Calculations on CuLiCl2 (11-20) in P3m1, no. 156 (7.8 Å film) with DFT (PBE) yield an electron affinity of 2.90 eV.